First-principles data

compound	symmetry	theory	remark	result
Al4As2NP	R3m, No. 160	PET-OMAD-S (machine-learned potential)	without LO-TO splitting	highest optical phonon frequency at Γ 681 cm⁻¹
sodium cobalt oxide (Na6CoO4)	P42/nmc, No. 137	PBE+U	-	E_form -1.43 eV atom⁻¹